Task: estimate the r²SCAN molecular dynamics result for a recoiling C atom in SiC (P63mc) (4H polytype, on one of the polytype's inequivalent sites, bonded to 4 Si, 192-atom cell at 0 K, kicked along [0.45 0.55 -1 0.12], 26° from pointing at a bonded neighbour, on a line that passes 0.8 Å from the C atom 3.0 Å ahead, one trajectory after a recoil of 51.4 eV).
Answer: total number of atoms left in interstitial, off-lattice or antisite positions 3, number of atoms that replaced another atom of the same element 0.00 and final distance of the primary recoil atom from its original lattice site 2.5 Å

Task: estimate the HSEsol result for a nearest-neighbor H<sub>i</sub>–Y<sub>Hf</sub> pair in hafnon (hafnium(IV) silicate) (most stable geometry for each charge state) (remark: not checked against measurements).
Answer: relaxation volume for q = +1, E<sub>F</sub> at the VBM 9.8 Å³ and V<sub>rel</sub> (q = +1, E<sub>F</sub> = CBM) 13.4 Å³

Q: What does HSE06 give for a nearest-neighbor H<sub>i</sub>–Hf<sub>Al</sub> pair in sapphire (aluminum(III) oxide) (net magnetization 1 μB (q = -1), 0 μB (q = -2), metastable geometry for q = -1)?
A: The (2-/-) defect level above the top of the valence band is 6.85 eV and the (2-/-) defect level below the bottom of the conduction band is 1.26 eV.

Task: estimate the RPBE on rescaled r²SCAN geometries result for a freestanding (10-10) thin film (t = 0.79 nm) of niobium disilicide (P6<sub>2</sub>22) (atomic layers: 11, termination: Si on both faces, as-cut spacing to next Si layer: 0.66 Å) (remark: not checked against measurements).
Answer: energy per atom relative to the bulk crystal at 0 K (excess atoms referenced to diamond-structure Si) 0.406 eV/atom and nominal-area surface energy γ (0 K, excess atoms at the chemical potential of bulk Si in the diamond structure) 1.72 J m-2

Q: What does r²SCAN give for an O atom (bonded to 4 In; 3.83 Å from the defect) at an O vacancy holding one H (charge +1; as H on metal; the missing O was bonded to 2 In and 2 Zn; nearest metals Zn at 1.9 Å, In at 2.1 Å, In at 2.2 Å, Zn at 2.3 Å and Zn at 3.0 Å) in amorphous In-Zn oxide (In:Zn = 1:1) (remark: such values missed their lab check; a learned potential made the glass)?
A: The electric quadrupole coupling constant C_Q of the O-17 nucleus is 2.05 MHz and the asymmetry parameter η of the electric field gradient tensor is 0.73.

Q: What does HSE06 on r²SCAN geometries give for an O atom (bonded to 2 In and 1 Ga; 2.66 Å from the defect) at interstitial H (charge -1; as H on metal; nearest metals Ga at 1.6 Å, In at 1.9 Å, Ga at 2.9 Å, Ga at 3.3 Å and In at 3.6 Å) in amorphous In-Ga oxide (In:Ga = 1:2) (remark: such values missed their lab check; a learned potential made the glass; usually not the lowest form at this charge)?
A: The electric quadrupole coupling constant C_Q of the O-17 nucleus is 3.70 MHz.

Q: What does r²SCAN give for bulk diffusion of N in Cu (remark: this method missed its lab check)?
A: The energy barrier for interstitial N migration is 1.08 eV.

Task: estimate the PW6B95-D3(BJ)//ωB97X-D3(BJ) result for the silylation reaction SiH<sub>2</sub>Cl<sub>2</sub> + Ir(acac)(cod) → Hacac + Ir(SiHCl<sub>2</sub>)(cod) in the gas phase (Hacac: acetylacetone (enol), acac: acetylacetonate, cod: 1,5-cyclooctadiene) (remark: not checked against measurements).
Answer: TS enthalpy at 298 K relative to separated reactants (singlet pathway, step 1 of 2) 0.5 kJ mol⁻¹

Q: What does RPBE//rev-vdW-DF2 give for the reaction Al(Cp)* → Al* + (Cp)* on Al/Cu-terminated η2-CuAl(001) (axes b < c < a) (remark: this method puts whole depositions too far uphill)?
A: The ΔE<sub>rxn</sub> (species adsorbed separately) is -0.02 eV.

Q: What does r²SCAN give for interstitial H near the interface of Al2O3 on Al0.25Ga0.75N(0001) (4.6 Å into the amorphous Al2O3 from interface 2, the N face, (000-1), of Al0.25Ga0.75N against Al2O3, bonded to 1 O at charge +1, bonded to 1 Al at charge -1) (remark: one site in one model; one charge is only metastable; its depth differs with its charge; the same calculation in HSE06 missed its lab check)?
A: The Fermi level position above the Al<sub>0.25</sub>Ga<sub>0.75</sub>N VBM where the stable charge state changes between +1 and 0 is 4.10 eV.

Q: What does r²SCAN with half a core hole give for an O atom (neighbours Zn at 1.95 Å (which has 4 O), Zn at 1.96 Å (4 O), Zn at 2.01 Å (4 O), Zn at 2.11 Å (4 O); 2.0 Å from the defect) at an O vacancy (charge +2; the missing O was bonded to 1 Ga and 3 Zn; nearest metals Zn at 2.0 Å, Zn at 2.1 Å, Zn at 2.1 Å, Ga at 2.5 Å and Zn at 3.2 Å) in amorphous In-Ga-Zn oxide (In:Ga:Zn = 1:3:6) (1 eV broadening, energy scale calibrated to ZnO's measured peak) (remark: such values missed their lab check; a learned potential made the glass)?
A: The O K-edge absorption threshold (taken at a cross-section of 0.25 Mb) is 531.79 eV, the O K-edge XAS centroid (528–548 eV) is 538.80 eV, the energy of the 1st of 4 peaks in the oxygen K-edge X-ray absorption spectrum is 533.6 eV, the energy of the 2nd of 4 peaks in the O K-edge XANES is 536.8 eV, the O K-edge photoabsorption peak location (no. 3 of 4) is 541.7 eV and the O K-edge NEXAFS peak position (4th of 4) is 545.1 eV.

Q: What does ωB97M-V/C-PCM//B3LYP-D4 give for Sc-N bond breaking by HF(aq) plus H<sub>3</sub>O⁺(aq) in ScN modeled as a ScCl<sub>2</sub>(H<sub>2</sub>O)-NHSc(OH)<sub>2</sub>(H<sub>2</sub>O) cluster (1 M pre-complexed etchant, +3 explicit H2O, new metal-ligand bond forms first) (remark: this method missed its lab check; the change with temperature is unreliable; a structure keeps a stray imaginary mode; rough, as its top isn't a saddle; the metal has fewer neighbors than in many solids, so may react far more easily than its film; the metal may hold too few waters; ωB97M-V's barriers on metals are below measured ones; forms with a further bridge, which can be much lower, were left out)?
A: The lg(k/s⁻¹) per bond from Eyring theory at 80 °C and c(preassociated etchant) = 1 mol/L is 1.4.

Q: What does a mean-field microkinetic model on optB88-vdW//rev-vdW-DF2 (worse than guessing on published processes) give for Ni<sub>2</sub>Al<sub>3</sub> thermal ALD with alternating NiCl<sub>2</sub> and Al(CH<sub>3</sub>)<sub>3</sub> pulses, NiCl<sub>2</sub> first, on Al-terminated Ni<sub>2</sub>Al<sub>3</sub>(10-11) (doses: 10 Pa for 2 s then 100 Pa for 10 s, with 5 s purges) (remark: this model missed its lab check; growth may be false or begin too cold, as the functionals may put it too far downhill; growth from the precursor alone may be false; saturation is unsure, as dense layers rebuild the surface; unlimited, CVD-like growth from an endless supply of gas, off the film's composition, with solid C favoured; the amount may depend on the film's assumed reach; not yet steady)?
A: The net growth per cycle (GPC) of Al at 400 °C is 5.0 atoms/nm² and the net growth per cycle (GPC) of Ni at 400 °C is 8.2 atoms/nm².

Task: estimate the PBEsol on HSE06 geometries result for Ga on Zr's site next to Ga on Zr's site in monoclinic ZrO2 (P21/c) (charge -1, spin 1/2, about C1 symmetry, nucleus: Ga with 6 O at 1.93 to 2.07 Å, part of the defect, 1.98 Å from the atom with the most spin) (remark: this charge is never the stable one; the isotropic part lacks core polarization).
Answer: isotropic hf interaction constant a of ⁶⁹Ga -69.6 MHz and axial hyperfine coupling constant b of ⁶⁹Ga (with A∥ = a + 2b) -0.61 MHz

Task: estimate the r²SCAN+rVV10 on rescaled r²SCAN geometries result for C trapped at a vacancy of N in Ti2AlN (P63/mmc) (remark: not checked against measurements; the lowest interstitial has a host atom off its site, which may take a high barrier to reach; in the undisturbed crystal it would dissolve less, bind to vacancies more strongly and perhaps move faster).
Answer: log10 of the vacancy-to-host-atom ratio at which half of the carbon is trapped at 100 °C -49.4, log10 of the vacancy-to-host-atom ratio at which half of the carbon is trapped at 400 °C -27.3 and log10 of the vacancy-to-host-atom ratio at which half of the carbon is trapped at 800 °C -17.1

Task: estimate the r²SCAN result for substitutional V on the Si site at a perfect 60° dislocation in elemental silicon (Fd-3m) (Burgers vector 1/2⟨110⟩, line along ⟨110⟩, glide plane (111), core structure: glide set, with a 5/7 ring and its core atoms paired along the line, one defect per 15.4 Å of line) (remark: this method missed its lab check; the clean dislocation would itself be charged).
Answer: segregation energy from the bulk (charge state -1) to the dislocation core (charge state 0), Fermi level at mid-gap, sign chosen so that positive means attraction 1.24 eV

Q: What does HSE06 on r²SCAN geometries give for a Ga atom (bonded to 4 O at 1.84 to 1.88 Å) in a-InGaZnO (In:Ga:Zn = 1:4:1) (quenched structure 8, no defects) (remark: such values missed their lab check; a learned potential made the glass)?
A: The ⁷¹Ga quadrupole coupling constant (C_Q) is 20.2 MHz.

Q: What does HSE06 give for the point defect Au<sub>Al</sub> in aluminium nitride (charge +1, spin 3/2, about C3v symmetry, nucleus: Al with 4 N at 1.87 to 1.89 Å, 3.17 Å from the atom with the most spin, mean of 6 alike) (remark: the sign means little, as η is near 1)?
A: The ²⁷Al quadrupolar coupling constant is -3.04 MHz and the η<sub>Q</sub> is 0.90.

Task: estimate the r²SCAN result for monoclinic (P21/c) Hf0.5Zr0.5O2 with Eu on 12.5% of the cation sites and compensating vacancies on 3.12% of the O sites (stress-free, one quasi-random Hf14Zr14Eu4O62 cell).
Answer: direction-averaged clamped-strain static permittivity 19.0, lowest eigenvalue of the clamped static dielectric tensor 16.3, intermediate principal static dielectric constant at constant strain 19.5 and largest principal static dielectric constant at fixed strain 21.1

Q: What does rev-vdW-DF2 give for an ordered monolayer of the amine C8H19N (R-NH2 → RNH2*, R = octyl) on bare WC(0001), ending in W (packing density 4.55 molecules/nm², 1 per supercell) (remark: this kind of calculation missed its lab check; such changes were mostly too negative)?
A: The work function change upon coating is -2.79 eV.

Task: estimate the r²SCAN ΔSCF result for a nearest-neighbor H<sub>i</sub>–Ca<sub>Hf</sub> pair in monoclinic hafnium(IV) oxide (P2<sub>1</sub>/c) (charge -1, atom: O with 3 Hf at 2.09 to 2.20 Å and 1 Ca at 2.29 Å, 2.3 Å from the defect) (remark: such values missed their lab check).
Answer: O 1s binding energy shift with respect to the corresponding site in the pristine bulk -0.65 eV, O 1s core-level shift with respect to the site-averaged pristine bulk value -0.41 eV, O 1s BE shift due to initial-state effects, relative to the same lattice site in the pristine bulk -0.67 eV and screening contribution to the O 1s binding-energy shift with respect to the corresponding site in the pristine crystal 0.02 eV

Q: What does LAK on r²SCAN geometries give for Te-doped InSb (F-43m, 4.5×10²⁰ cm⁻³, 3.12% of Sb sites substituted) (neutral dopants in a periodic supercell, lattice constants fixed at the undoped r2SCAN+rVV10 values, without SOC) (remark: not checked against measurements; the sampled k-points may miss some valleys)?
A: The Fermi level relative to the conduction band minimum is 0.867 eV.

Q: What does one-shot HSE06 on r²SCAN+rVV10 orbitals and geometries give for an isolated slab of 4 cation layers cleaved from bulk rutile TiO<sub>2</sub> (P42/mnm) along the (110) plane (1 O per face swapped for 2 Cl each, both faces, 2×1 cell of area 38 Å²) (remark: not checked against measurements; one-shot gaps come out too wide in this compound; the k-mesh can miss a band edge)?
A: The electron affinity measured from the bulk E<sub>C</sub> to the mean of the two surface vacuum levels is 5.00 eV.

Q: What does r²SCAN with HSE06 band edges give for Br on F's site in α-AlF3 (R-3c) (remark: an unsure finite-size correction; the host's gap may be too narrow)?
A: The (+/2+) defect level above the top of the valence band is 1.82 eV and the (+/2+) defect level below the bottom of the conduction band is 8.69 eV.